## monoclinic InGaZnO4 [P2/m], indium–oxygen divacancy (VIn–VO), ordered cations, In-site coordination 6 O (2.19 Å mean) and O-site coordination 3 In + 1 Zn (2.12 Å mean), magnetic moment 2 μB at charge +1 and 1 μB at charge 0
DFT-HSE06 results
remark: one charge is never the lowest (negative U); such values missed their lab check
ħω_eff, charge state q = +1, along the +1/0 configuration coordinate: 24 meV
energy released on relaxing charge state 0 from the equilibrium geometry of charge state +1 to its own: 1.26 eV
dimensionless Huang–Rhys coupling constant S for the defect relaxing in charge state 0 from its charge +1 geometry: 38
ħω_eff, charge state q = 0, along the +1/0 configuration coordinate: 29 meV

## β-Si3N4, P substitutional on N (PN), nitrogen site having 3 silicon neighbours, mean distance 1.74 Å, excess of spin-up over spin-down worth 1 μB at charge +1 and 0 μB at charge 0, charge +1 relaxed to a metastable form
DFT-HSE06 results
remark: one charge is never the lowest (negative U); one vibration describes it poorly; such values missed their lab check
ħω_eff, charge state q = +1, along the +1/0 configuration coordinate: 24 meV
dimensionless Huang–Rhys coupling constant S for the defect relaxing in charge state 0 from its charge +1 geometry: 38
ħω_eff, charge state q = 0, along the +1/0 configuration coordinate: 25 meV
spectral width of the emission at T = 0 K (e⁻ capture, initial q = +1): 0.46 eV

## monoclinic HfO2 [P2_1/c], Sc–H complex (Sc_{Hf}–H_{i}), total magnetic moment 1 μB for q = +1 and 0 μB for q = 0
DD-r2SCAN results
remark: such values missed their lab check
ħω_eff, charge state q = +1, along the +1/0 configuration coordinate: 26 meV
energy released on relaxing charge state 0 from the equilibrium geometry of charge state +1 to its own: 1.38 eV
dimensionless Huang–Rhys coupling constant S for the defect relaxing in charge state 0 from its charge +1 geometry: 42
ħω_eff, charge state q = 0, along the +1/0 configuration coordinate: 29 meV
spectral width of the emission at T = 0 K (e⁻ capture, initial q = +1): 0.54 eV

## wurtzite GaN [P6_3mc], Hg substitutional on Ga (HgGa), total magnetic moment 1 μB for q = 0 and 0 μB for q = -1
DFT-r2SCAN results
remark: such values missed their lab check
ħω_eff, charge state q = 0, along the 0/-1 configuration coordinate: 26 meV
energy released on relaxing charge state -1 from the equilibrium geometry of charge state 0 to its own: 0.29 eV
dimensionless Huang–Rhys coupling constant S for the defect relaxing in charge state -1 from its charge 0 geometry: 6.3
ħω_eff, charge state q = -1, along the 0/-1 configuration coordinate: 31 meV
spectral width of the emission at T = 0 K (e⁻ capture, initial q = 0): 0.32 eV

## alpha-quartz SiO2, O vacancy defect (VO), total magnetization (μB): 1 for q = +1, 0 for q = 0, metastable minimum for q = +1
DFT-r2SCAN results
remark: one charge is never the lowest (negative U); such values missed their lab check
ħω_eff, charge state q = +1, along the +1/0 configuration coordinate: 34 meV
energy released on relaxing charge state 0 from the equilibrium geometry of charge state +1 to its own: 2.23 eV
dimensionless Huang–Rhys coupling constant S for the defect relaxing in charge state 0 from its charge +1 geometry: 39
ħω_eff, charge state q = 0, along the +1/0 configuration coordinate: 52 meV
spectral width of the emission at T = 0 K (e⁻ capture, initial q = +1): 0.80 eV

## zincite (ZnO), Pd substitutional on Zn (PdZn), total magnetic moment 2 μB for q = +2 and 3 μB for q = +1
DD-r2SCAN results
remark: a lower electronic state was found; one vibration describes it poorly; such values missed their lab check
ħω_eff, charge state q = +2, along the +2/+1 configuration coordinate: 41 meV
dimensionless Huang–Rhys coupling constant S for the defect relaxing in charge state +1 from its charge +2 geometry: 41
ħω_eff, charge state q = +1, along the +2/+1 configuration coordinate: 38 meV
spectral width of the emission at T = 0 K (e⁻ capture, initial q = +2): 0.43 eV

## monoclinic ZrO2 [P21/c], Ca on Zr's site, net spin 0 μB at charge 0 and 1 μB at charge -1
DFT-HSE06 results
remark: one charge is never the lowest (negative U); one vibration describes it poorly; such values missed their lab check
ħω_eff, charge state q = 0, along the 0/-1 configuration coordinate: 66 meV
dimensionless Huang–Rhys coupling constant S for the defect relaxing in charge state -1 from its charge 0 geometry: 99
ħω_eff, charge state q = -1, along the 0/-1 configuration coordinate: 36 meV

## β-Ga2O3 [C2/m], Hg on Ga's site, on the Ga site with 6 O neighbours at a mean 2.00 Å, net spin 2 μB at charge +1 and 1 μB at charge 0
DFT-r2SCAN results
remark: such values missed their lab check
ħω_eff, charge state q = +1, along the +1/0 configuration coordinate: 30 meV
energy released on relaxing charge state 0 from the equilibrium geometry of charge state +1 to its own: 0.73 eV
dimensionless Huang–Rhys coupling constant S for the defect relaxing in charge state 0 from its charge +1 geometry: 18
ħω_eff, charge state q = 0, along the +1/0 configuration coordinate: 31 meV
spectral width of the emission at T = 0 K (e⁻ capture, initial q = +1): 0.45 eV